Calculated properties

PBEsol run on SrSc2NbO6 [R32], at 4.5 GPa finished: electronic DOS g(EF) = 0.597 states/eV per atom
optB88-vdW run on VN (vanadium nitride) [P63mc, hexagonal] finished: electronic DOS g(EF) = 0.497 states/eV per atom, average band velocity magnitude at EF = 2.166 10⁵ m/s